Relaxed structures from a DFT study of a Ga vacancy near the interface of HfO2 on GaN(0001)

They can include metastable forms and reference structures, such as a clean host or a free molecule. Learned potentials proposed many of the starting structures, and made any amorphous part.

A periodic cell (Ga74H4Hf36N75O73, charge +1), relaxed in HSE06:
262
Lattice="11.4785 0 0 -0.4415 11.47 0 0.3635 -0.1144 23.3649" pbc="T T T"
N 6.723 0.421 0.085
N 8.952 2.601 0.091
N 5.781 3.374 0.085
N 2.569 3.97 0.108
N 4.894 6.384 0.132
N 1.837 7.024 0.139
N 10.249 7.87 0.095
N 0.993 10.255 0.108
N 0.569 1.586 0.195
N 10.976 4.72 0.152
N 7.001 8.635 0.2
N 4.166 9.345 0.232
N 8.013 5.633 0.269
N 9.331 10.925 0.332
N 3.669 0.981 0.364
Ga 4.371 4.562 0.703
Ga 0.553 8.432 0.679
Ga 8.82 9.076 0.714
Ga 2.794 10.6 0.747
Ga 8.488 0.845 0.784
Ga 10.735 2.908 0.819
Ga 7.549 3.786 0.777
Ga 1.261 5.254 0.778
Ga 9.837 6.107 0.82
Ga 5.849 10.08 0.826
Ga 5.394 1.624 0.867
Ga 2.245 2.199 0.893
Ga 6.64 6.861 0.929
Ga 3.553 7.606 0.872
Ga -0.336 11.384 0.987
N 4.441 4.565 2.708
N 1.357 5.306 2.745
N 0.51 8.398 2.689
N 8.885 9.136 2.723
N 2.724 10.669 2.747
N 8.471 0.763 2.753
N 5.38 1.536 2.804
N 2.269 2.254 2.833
N 10.678 3 2.792
N 7.575 3.816 2.756
N 9.781 6.101 2.78
N 6.673 6.859 2.837
N 3.575 7.617 2.829
N 5.838 9.976 2.784
N -0.373 11.412 2.887
Ga 1.787 7.099 3.332
Ga 4.063 9.419 3.335
Ga 6.717 0.272 3.419
Ga 3.61 0.977 3.398
Ga 8.902 2.536 3.404
Ga 5.797 3.332 3.385
Ga 2.695 4.055 3.388
Ga 11.085 4.797 3.4
Ga 8.024 5.588 3.421
Ga 4.89 6.329 3.368
Ga 10.226 7.896 3.371
Ga 7.136 8.665 3.397
Ga 0.982 10.138 3.412
Ga 9.31 10.912 3.406
Ga 0.504 1.746 3.457
N 5.81 3.298 5.348
N 5.087 6.187 5.293
N 1.574 7.037 5.275
N 4.114 9.637 5.275
N 6.716 0.245 5.368
N 3.603 0.992 5.357
N 0.497 1.76 5.402
N 8.899 2.529 5.372
N 2.705 4.056 5.36
N 11.088 4.807 5.373
N 8.025 5.59 5.379
N 10.213 7.886 5.352
N 7.143 8.65 5.366
N 0.951 10.161 5.378
N 9.327 10.928 5.366
Ga 11.529 -0.028 5.997
Ga 8.474 0.745 6.014
Ga 5.376 1.5 5.97
Ga 2.269 2.261 5.983
Ga 10.654 3.033 6.032
Ga 7.577 3.803 5.995
Ga 4.458 4.518 6.012
Ga 1.371 5.274 6.032
Ga 9.792 6.103 6.011
Ga 6.733 6.891 6.03
Ga 0.466 8.421 6.042
Ga 8.9 9.158 6.025
Ga 5.868 9.932 6.022
Ga 2.684 10.698 6.018
N 5.384 1.489 7.91
N 2.278 2.271 7.928
N 7.585 3.798 7.947
N 4.486 4.56 7.94
N 2.711 10.68 7.949
N 11.538 -0.02 7.95
N 8.47 0.724 7.966
N 10.669 3.043 8.004
N 1.379 5.324 7.982
N 9.782 6.102 7.975
N 6.687 6.876 7.975
N 0.482 8.387 7.983
N 8.89 9.156 7.982
N 5.813 9.912 7.956
N 3.58 7.625 8.235
Ga 3.618 1.01 8.545
Ga 5.814 3.263 8.542
Ga 6.7 0.224 8.594
Ga 0.53 1.748 8.6
Ga 8.892 2.503 8.587
Ga 2.726 4.041 8.568
Ga 11.086 4.836 8.649
Ga 8.014 5.587 8.591
Ga 4.95 6.311 8.613
Ga 1.76 7.101 8.638
Ga 4.059 9.466 8.616
Ga 0.936 10.186 8.584
Ga 9.354 10.93 8.645
Ga 10.185 7.881 8.655
Ga 7.131 8.663 8.655
N 6.699 0.2 10.533
N 3.639 1.008 10.463
N 5.812 3.252 10.463
N 2.76 4.035 10.494
N 7.979 5.585 10.535
N 0.932 10.196 10.508
N 0.563 1.762 10.567
N 8.889 2.481 10.553
N 4.884 6.347 10.572
N 1.784 7.111 10.608
N 10.184 7.879 10.606
N 7.114 8.675 10.597
N 4.029 9.423 10.563
N 9.377 10.935 10.605
N 11.102 4.851 10.652
Ga 2.364 2.262 11.138
Ga 10.669 3.022 11.077
Ga 7.547 3.781 11.059
Ga 4.522 4.518 11.137
Ga 0.459 8.453 11.139
Ga 2.701 10.723 11.097
Ga 8.44 0.668 11.174
Ga 5.393 1.488 11.169
Ga 1.461 5.269 11.157
Ga 6.675 6.891 11.161
Ga 3.562 7.653 11.197
Ga 11.575 -0.018 11.263
Ga 9.702 6.118 11.304
Ga 8.879 9.161 11.349
Ga 5.775 9.942 11.284
O 10.591 2.787 12.921
O 7.51 3.677 12.922
H 8.86 9.25 12.901
O 2.495 11.033 12.871
O 5.358 1.27 12.964
O 2.492 2.391 13.023
O 4.794 4.218 12.954
O 2.057 5.271 12.956
O 6.405 6.886 12.992
O 0.63 8.63 13.002
O 0.328 0.088 13.127
O 8.301 0.609 13.089
O 9.263 6.242 13.072
O 3.393 7.862 13.073
O 5.639 9.919 13.133
Hf 8.81 2.466 13.906
Hf 1.535 7.05 13.904
Hf 0.69 1.937 13.994
Hf 6.436 5.091 14.097
Hf 3.912 0.829 14.176
Hf 5.139 8.034 14.192
Hf 1.222 10.208 14.344
Hf 3.343 4.346 14.354
O 4.703 6.032 14.617
Hf 6.875 11.087 14.627
O 11.441 5.993 14.692
O 8.97 4.099 15.05
Hf 9.431 6.19 15.011
O 6.811 9.009 14.983
O 1.871 0.811 15.153
O 1.479 3.421 15.202
O 3.076 10.46 15.171
O 10.454 1.842 15.365
O 2.416 5.922 15.433
O 7.736 1.703 15.501
O 3.968 2.533 15.457
O 1.443 8.291 15.482
O 5.562 0.388 15.55
O 7.433 6.293 15.56
O 6.015 4.09 15.784
O 11.318 10.168 15.8
O 8.537 10.738 15.87
O 4.282 8.382 16.11
O 9.688 7.945 16.225
Hf 0.698 4.958 16.335
Hf 10.712 0.185 16.68
Hf 6.014 2.222 16.705
Hf 7.839 8.869 16.66
Hf 9.375 3.147 16.899
O 9.98 5.269 16.855
Hf 4.188 10.388 16.859
Hf 2.526 2.215 17.049
Hf 2.982 7.129 17.016
O 6.229 10.166 17.141
Hf -0.005 8.591 17.169
O 4.656 5.872 17.323
O 2.436 4.35 17.358
Hf 6.683 5.462 17.415
O 0.839 1.219 17.549
O 0.729 6.603 17.513
O 7.543 3.448 17.572
O 11.375 3.625 17.627
O 3.546 0.516 17.712
O 6.922 7.499 17.891
O 2.063 8.898 17.868
O 9.804 1.448 18.035
O 4.424 2.822 18.106
O 10.632 10.202 18.188
O 6.113 0.918 18.352
O 8.2 9.577 18.669
Hf 3.835 4.727 18.797
O 8.41 5.788 18.824
Hf 10.379 5.615 18.863
O 4.418 9.85 18.853
O 3.069 6.717 19.088
O 10.418 7.644 19.123
Hf 11.524 2.264 19.195
O 5.872 4.835 19.239
Hf 6.38 10.566 19.164
O 2.128 2.736 19.327
Hf 4.334 1.137 19.619
O 10.07 3.719 19.65
Hf 7.918 7.589 19.705
Hf 2.851 8.933 19.722
Hf 9.646 10.477 19.95
O 11.4 0.564 20.309
O 8.361 0.164 20.428
O 6.44 8.908 20.426
O 2.338 10.717 20.362
O 5.719 0.055 20.742
O 5.55 2.498 20.697
O 1.352 5.118 20.768
O 1.348 7.897 20.846
O 3.905 4.704 20.95
O 9.037 8.744 20.997
Hf 6.166 4.397 21.141
O 10.064 5.896 21.073
O 3.997 7.938 21.142
O 6.885 6.457 21.178
O 11.158 9.867 21.247
O 2.954 1.48 21.332
O 11.676 2.844 21.296
O 7.936 3.404 21.279
Hf 10.836 7.831 21.289
Hf 2.142 3.343 21.423
Hf 2.636 6.439 21.409
Hf 7.097 1.333 21.492
Hf 1.435 -0.05 21.611
Hf 9.998 3.923 21.676
Hf 5.787 8.018 22.049
H 8.277 5.752 22.643
H 3.975 0.979 22.712
H 9.805 10.809 22.688

A periodic cell (Ga74H4Hf36N75O73, charge +1, net moment 4 μB), relaxed in HSE06:
262
Lattice="11.4785 0 0 -0.4415 11.47 0 0.3635 -0.1144 23.3649" pbc="T T T"
N 6.723 0.422 0.085
N 8.951 2.601 0.091
N 5.78 3.374 0.085
N 2.569 3.971 0.108
N 4.893 6.385 0.133
N 1.837 7.025 0.14
N 10.248 7.871 0.095
N 0.992 10.256 0.108
N 0.568 1.587 0.195
N 10.975 4.72 0.153
N 7.001 8.636 0.2
N 4.165 9.345 0.234
N 8.013 5.634 0.269
N 9.331 10.925 0.331
N 3.668 0.982 0.364
Ga 4.37 4.563 0.704
Ga 0.552 8.433 0.679
Ga 8.819 9.077 0.714
Ga 2.792 10.602 0.747
Ga 8.487 0.845 0.784
Ga 10.733 2.909 0.82
Ga 7.548 3.786 0.777
Ga 1.26 5.255 0.779
Ga 9.837 6.108 0.82
Ga 5.849 10.081 0.826
Ga 5.393 1.624 0.867
Ga 2.245 2.2 0.893
Ga 6.64 6.861 0.929
Ga 3.553 7.606 0.873
Ga -0.337 11.385 0.987
N 4.441 4.565 2.708
N 1.356 5.306 2.744
N 0.508 8.4 2.688
N 8.884 9.137 2.723
N 2.722 10.671 2.746
N 8.471 0.763 2.754
N 5.38 1.536 2.804
N 2.268 2.256 2.834
N 10.677 3.001 2.792
N 7.574 3.817 2.757
N 9.781 6.102 2.781
N 6.673 6.859 2.836
N 3.574 7.618 2.832
N 5.839 9.977 2.783
N -0.374 11.413 2.887
Ga 1.784 7.099 3.331
Ga 4.062 9.422 3.333
Ga 6.717 0.273 3.419
Ga 3.609 0.978 3.398
Ga 8.902 2.536 3.404
Ga 5.797 3.332 3.385
Ga 2.695 4.056 3.389
Ga 11.085 4.798 3.401
Ga 8.024 5.588 3.421
Ga 4.891 6.329 3.369
Ga 10.225 7.896 3.371
Ga 7.135 8.666 3.398
Ga 0.981 10.138 3.412
Ga 9.309 10.913 3.406
Ga 0.503 1.746 3.458
N 5.811 3.296 5.348
N 5.095 6.18 5.292
N 1.564 7.037 5.271
N 4.115 9.648 5.271
N 6.717 0.245 5.369
N 3.602 0.995 5.358
N 0.497 1.76 5.403
N 8.9 2.529 5.372
N 2.706 4.058 5.36
N 11.088 4.807 5.373
N 8.027 5.589 5.38
N 10.21 7.887 5.353
N 7.142 8.65 5.366
N 0.95 10.162 5.378
N 9.326 10.928 5.367
Ga 11.529 -0.027 5.998
Ga 8.474 0.746 6.015
Ga 5.376 1.5 5.971
Ga 2.269 2.263 5.984
Ga 10.654 3.033 6.033
Ga 7.578 3.803 5.996
Ga 4.46 4.516 6.013
Ga 1.371 5.275 6.033
Ga 9.792 6.103 6.011
Ga 6.735 6.89 6.032
Ga 0.463 8.422 6.041
Ga 8.899 9.159 6.025
Ga 5.868 9.932 6.023
Ga 2.683 10.702 6.018
N 5.384 1.488 7.911
N 2.278 2.271 7.928
N 7.585 3.798 7.948
N 4.486 4.56 7.941
N 2.712 10.679 7.95
N 11.538 -0.019 7.951
N 8.47 0.724 7.967
N 10.669 3.043 8.005
N 1.38 5.324 7.983
N 9.783 6.102 7.976
N 6.687 6.875 7.976
N 0.482 8.387 7.983
N 8.89 9.157 7.983
N 5.813 9.912 7.957
N 3.582 7.623 8.243
Ga 3.618 1.01 8.546
Ga 5.814 3.262 8.543
Ga 6.7 0.224 8.595
Ga 0.53 1.748 8.6
Ga 8.892 2.503 8.588
Ga 2.726 4.042 8.569
Ga 11.087 4.836 8.649
Ga 8.015 5.587 8.592
Ga 4.952 6.31 8.617
Ga 1.76 7.102 8.64
Ga 4.059 9.466 8.618
Ga 0.936 10.187 8.585
Ga 9.354 10.93 8.646
Ga 10.185 7.882 8.656
Ga 7.131 8.663 8.656
N 6.699 0.2 10.534
N 3.639 1.008 10.463
N 5.813 3.251 10.464
N 2.76 4.035 10.495
N 7.98 5.585 10.536
N 0.933 10.197 10.509
N 0.563 1.763 10.567
N 8.889 2.481 10.554
N 4.885 6.346 10.576
N 1.784 7.112 10.61
N 10.185 7.88 10.607
N 7.114 8.675 10.598
N 4.03 9.424 10.565
N 9.377 10.935 10.606
N 11.102 4.851 10.652
Ga 2.364 2.263 11.138
Ga 10.669 3.022 11.078
Ga 7.547 3.781 11.06
Ga 4.523 4.517 11.139
Ga 0.459 8.453 11.141
Ga 2.701 10.723 11.099
Ga 8.441 0.669 11.176
Ga 5.394 1.488 11.169
Ga 1.462 5.269 11.158
Ga 6.676 6.891 11.163
Ga 3.563 7.653 11.198
Ga 11.575 -0.018 11.264
Ga 9.703 6.118 11.305
Ga 8.879 9.161 11.35
Ga 5.776 9.942 11.285
O 10.592 2.788 12.922
O 7.511 3.678 12.923
H 8.86 9.249 12.903
O 2.495 11.033 12.873
O 5.359 1.27 12.965
O 2.492 2.391 13.024
O 4.794 4.217 12.956
O 2.057 5.271 12.958
O 6.406 6.887 12.994
O 0.63 8.63 13.003
O 0.328 0.089 13.128
O 8.301 0.61 13.091
O 9.264 6.244 13.072
O 3.393 7.863 13.075
O 5.64 9.92 13.135
Hf 8.811 2.467 13.907
Hf 1.536 7.051 13.905
Hf 0.691 1.938 13.995
Hf 6.436 5.091 14.098
Hf 3.913 0.829 14.177
Hf 5.139 8.035 14.193
Hf 1.222 10.208 14.345
Hf 3.344 4.347 14.356
O 4.703 6.032 14.618
Hf 6.875 11.088 14.629
O 11.441 5.993 14.693
Hf 9.431 6.192 15.011
O 6.811 9.01 14.984
O 8.97 4.101 15.05
O 1.872 0.812 15.155
O 1.479 3.422 15.202
O 3.077 10.461 15.172
O 10.454 1.844 15.366
O 2.417 5.924 15.434
O 7.737 1.705 15.503
O 3.968 2.534 15.457
O 1.444 8.292 15.483
O 5.562 0.389 15.551
O 7.433 6.294 15.561
O 6.014 4.091 15.785
O 11.319 10.169 15.802
O 8.537 10.739 15.871
O 4.282 8.382 16.111
O 9.688 7.946 16.225
Hf 0.697 4.958 16.335
Hf 10.712 0.186 16.682
Hf 6.014 2.223 16.706
Hf 7.839 8.87 16.661
Hf 9.374 3.148 16.899
O 9.979 5.27 16.855
Hf 4.188 10.389 16.86
Hf 2.526 2.215 17.05
Hf 2.981 7.13 17.017
O 6.229 10.167 17.142
Hf -0.005 8.592 17.171
O 4.654 5.872 17.324
O 2.435 4.35 17.359
Hf 6.682 5.463 17.415
O 0.839 1.22 17.549
O 0.729 6.604 17.512
O 7.542 3.449 17.573
O 11.374 3.627 17.628
O 3.546 0.517 17.713
O 6.921 7.501 17.892
O 2.063 8.899 17.869
O 9.803 1.449 18.036
O 4.423 2.822 18.107
O 10.631 10.204 18.189
O 6.113 0.919 18.354
O 8.199 9.577 18.67
Hf 3.833 4.728 18.797
O 8.409 5.789 18.825
Hf 10.377 5.616 18.863
O 4.418 9.852 18.854
O 3.068 6.717 19.089
O 10.419 7.645 19.122
Hf 11.523 2.265 19.196
O 5.871 4.836 19.24
Hf 6.379 10.567 19.166
O 2.126 2.738 19.329
Hf 4.334 1.137 19.619
O 10.069 3.72 19.651
Hf 7.916 7.59 19.706
Hf 2.851 8.934 19.723
Hf 9.646 10.478 19.951
O 11.399 0.565 20.31
O 8.36 0.165 20.429
O 6.439 8.909 20.427
O 2.337 10.718 20.362
O 5.719 0.056 20.743
O 5.55 2.499 20.698
O 1.351 5.119 20.77
O 1.348 7.898 20.848
O 3.904 4.705 20.95
O 9.036 8.744 20.997
Hf 6.165 4.398 21.141
O 10.063 5.897 21.073
O 3.997 7.939 21.142
O 6.883 6.458 21.179
O 11.157 9.868 21.248
O 2.954 1.48 21.333
O 11.675 2.845 21.297
O 7.935 3.405 21.28
Hf 10.836 7.832 21.289
Hf 2.141 3.343 21.424
Hf 2.637 6.44 21.411
Hf 7.097 1.335 21.493
Hf 1.435 -0.049 21.611
Hf 9.998 3.924 21.677
Hf 5.786 8.018 22.05
H 8.277 5.752 22.643
H 3.974 0.981 22.712
H 9.805 10.809 22.688

A periodic cell (Ga74H4Hf36N75O73, net moment 3 μB), relaxed in HSE06:
262
Lattice="11.4785 0 0 -0.4415 11.47 0 0.3635 -0.1144 23.3649" pbc="T T T"
N 6.722 0.422 0.087
N 8.951 2.601 0.093
N 5.781 3.372 0.085
N 2.569 3.97 0.108
N 4.893 6.383 0.124
N 1.835 7.023 0.139
N 10.247 7.87 0.097
N 0.991 10.254 0.11
N 0.569 1.587 0.197
N 10.975 4.719 0.155
N 7 8.635 0.2
N 4.165 9.345 0.225
N 8.011 5.633 0.273
N 9.33 10.925 0.335
N 3.668 0.98 0.365
Ga 4.372 4.562 0.711
Ga 0.551 8.431 0.69
Ga 8.818 9.076 0.724
Ga 8.485 0.844 0.792
Ga 10.733 2.908 0.828
Ga 7.547 3.786 0.785
Ga 1.261 5.253 0.787
Ga 9.836 6.107 0.829
Ga 5.846 10.079 0.833
Ga 2.793 10.599 0.755
Ga 5.392 1.623 0.875
Ga 2.245 2.199 0.9
Ga 6.637 6.86 0.935
Ga 3.554 7.605 0.875
Ga -0.337 11.384 0.993
N 4.44 4.568 2.71
N 1.357 5.307 2.748
N 0.509 8.398 2.692
N 8.883 9.135 2.727
N 2.723 10.668 2.748
N 8.469 0.763 2.758
N 5.378 1.537 2.808
N 2.268 2.255 2.836
N 10.677 3.001 2.796
N 7.573 3.817 2.76
N 9.78 6.101 2.785
N 6.669 6.859 2.838
N 3.574 7.618 2.822
N 5.835 9.975 2.785
N -0.375 11.413 2.89
Ga 1.791 7.101 3.349
Ga 6.713 0.27 3.431
Ga 3.608 0.974 3.41
Ga 8.9 2.536 3.414
Ga 5.794 3.333 3.398
Ga 2.696 4.056 3.4
Ga 11.086 4.799 3.414
Ga 8.02 5.59 3.433
Ga 4.885 6.334 3.389
Ga 10.226 7.896 3.384
Ga 7.132 8.665 3.409
Ga 4.059 9.415 3.353
Ga 0.982 10.137 3.423
Ga 9.309 10.912 3.415
Ga 0.504 1.746 3.467
N 5.082 6.192 5.301
N 1.575 7.04 5.279
N 4.11 9.634 5.279
N 6.715 0.242 5.374
N 3.599 0.991 5.363
N 0.496 1.76 5.407
N 8.898 2.529 5.378
N 5.806 3.297 5.354
N 2.705 4.056 5.363
N 11.09 4.807 5.379
N 8.024 5.592 5.385
N 10.212 7.889 5.357
N 7.141 8.65 5.369
N 0.949 10.162 5.38
N 9.325 10.928 5.371
Ga 11.531 -0.029 6.004
Ga 8.469 0.744 6.022
Ga 5.373 1.5 5.978
Ga 2.272 2.263 5.992
Ga 10.654 3.036 6.041
Ga 7.573 3.806 6.002
Ga 4.457 4.532 6.025
Ga 1.379 5.287 6.044
Ga 9.791 6.104 6.018
Ga 6.717 6.891 6.043
Ga 8.897 9.156 6.032
Ga 5.854 9.923 6.035
Ga 2.688 10.687 6.031
Ga 0.476 8.416 6.053
N 5.384 1.492 7.916
N 2.28 2.269 7.935
N 4.487 4.561 7.948
N 11.536 -0.018 7.956
N 8.467 0.724 7.973
N 10.669 3.045 8.012
N 7.584 3.798 7.953
N 1.377 5.325 7.988
N 9.778 6.102 7.98
N 6.684 6.875 7.981
N 3.578 7.624 8.047
N 0.48 8.386 7.989
N 8.891 9.156 7.987
N 5.809 9.912 7.963
N 2.712 10.681 7.957
Ga 3.62 1 8.549
Ga 5.808 3.272 8.544
Ga 6.689 0.215 8.595
Ga 0.532 1.75 8.601
Ga 8.891 2.505 8.589
Ga 2.728 4.048 8.564
Ga 11.093 4.846 8.648
Ga 8.002 5.593 8.592
Ga 4.883 6.375 8.572
Ga 1.847 7.128 8.586
Ga 4.035 9.377 8.573
Ga 0.941 10.182 8.581
Ga 9.353 10.928 8.645
Ga 10.194 7.88 8.655
Ga 7.125 8.661 8.651
N 6.7 0.203 10.536
N 3.642 1.012 10.47
N 5.814 3.251 10.468
N 2.76 4.037 10.495
N 7.98 5.586 10.54
N 0.934 10.198 10.51
N 0.564 1.764 10.573
N 8.89 2.483 10.559
N 4.887 6.346 10.568
N 1.783 7.113 10.604
N 10.183 7.882 10.609
N 7.115 8.676 10.598
N 4.032 9.428 10.556
N 9.378 10.935 10.607
N 11.1 4.853 10.654
Ga 2.368 2.268 11.134
Ga 10.672 3.026 11.075
Ga 7.547 3.785 11.057
Ga 4.526 4.531 11.121
Ga 1.463 5.283 11.138
Ga 6.662 6.889 11.147
Ga 0.468 8.445 11.125
Ga 2.71 10.717 11.087
Ga 8.441 0.668 11.167
Ga 5.395 1.49 11.169
Ga 3.564 7.655 11.16
Ga 11.579 -0.021 11.259
Ga 9.702 6.121 11.299
Ga 8.877 9.159 11.347
Ga 5.765 9.94 11.267
O 10.595 2.789 12.923
O 7.511 3.683 12.927
H 8.857 9.256 12.902
O 2.496 11.037 12.869
O 5.369 1.269 12.971
O 2.497 2.395 13.028
O 4.793 4.218 12.951
O 2.049 5.264 12.956
O 6.409 6.893 12.994
O 0.629 8.634 13.001
O 0.329 0.088 13.129
O 8.308 0.61 13.088
O 9.268 6.243 13.072
O 3.392 7.864 13.068
O 5.647 9.926 13.131
Hf 8.811 2.469 13.897
Hf 1.544 7.054 13.886
Hf 0.693 1.935 13.989
Hf 6.424 5.098 14.088
Hf 3.914 0.828 14.171
Hf 5.135 8.038 14.175
Hf 3.334 4.344 14.336
Hf 1.225 10.207 14.333
O 4.696 6.034 14.614
Hf 6.87 11.086 14.607
O 11.443 5.999 14.695
O 8.996 4.096 15.048
Hf 9.432 6.19 15.005
O 6.806 9.012 14.986
O 1.874 0.813 15.155
O 1.477 3.416 15.208
O 3.078 10.461 15.17
O 10.457 1.836 15.364
O 2.413 5.92 15.428
O 7.736 1.71 15.495
O 3.972 2.532 15.456
O 1.447 8.289 15.476
O 5.566 0.384 15.551
O 7.436 6.287 15.559
O 6.021 4.092 15.783
O 11.322 10.17 15.796
O 8.534 10.742 15.87
O 4.284 8.383 16.107
O 9.687 7.95 16.222
Hf 0.696 4.962 16.331
Hf 10.713 0.185 16.677
Hf 6.017 2.224 16.695
Hf 7.838 8.877 16.658
Hf 9.378 3.147 16.893
O 9.976 5.273 16.86
Hf 4.187 10.387 16.858
Hf 2.526 2.218 17.041
Hf 2.984 7.129 17.004
Hf -0.003 8.591 17.159
O 6.225 10.16 17.153
O 4.659 5.871 17.32
O 2.432 4.352 17.361
Hf 6.687 5.46 17.411
O 0.841 1.221 17.548
O 0.728 6.606 17.512
O 7.547 3.448 17.57
O 11.373 3.628 17.628
O 3.547 0.519 17.71
O 6.929 7.499 17.888
O 2.066 8.9 17.861
O 9.806 1.447 18.035
O 4.425 2.826 18.104
O 10.633 10.199 18.186
O 6.115 0.922 18.351
O 8.199 9.581 18.671
Hf 3.834 4.733 18.795
O 8.408 5.783 18.832
Hf 10.376 5.613 18.864
O 4.414 9.857 18.858
O 3.069 6.719 19.079
O 10.408 7.64 19.127
Hf 11.528 2.264 19.195
O 5.872 4.838 19.24
Hf 6.378 10.569 19.169
O 2.13 2.735 19.328
Hf 4.339 1.147 19.611
O 10.074 3.718 19.657
Hf 7.919 7.59 19.703
Hf 2.85 8.926 19.718
Hf 9.647 10.478 19.949
O 11.401 0.564 20.308
O 8.361 0.168 20.433
O 6.438 8.908 20.426
O 2.329 10.703 20.368
O 5.719 0.062 20.742
O 5.552 2.504 20.696
O 1.358 5.114 20.769
O 1.345 7.89 20.845
O 3.907 4.706 20.95
O 9.035 8.745 20.998
Hf 6.165 4.404 21.144
O 10.067 5.894 21.079
O 3.997 7.931 21.137
O 6.888 6.459 21.177
O 11.155 9.867 21.248
O 2.956 1.475 21.329
O 11.68 2.843 21.298
O 7.936 3.408 21.282
Hf 10.833 7.831 21.294
Hf 2.145 3.339 21.427
Hf 2.636 6.438 21.419
Hf 7.097 1.339 21.499
Hf 1.436 -0.054 21.615
Hf 10.002 3.922 21.683
Hf 5.786 8.019 22.054
H 8.277 5.751 22.647
H 3.976 0.978 22.714
H 9.801 10.809 22.691
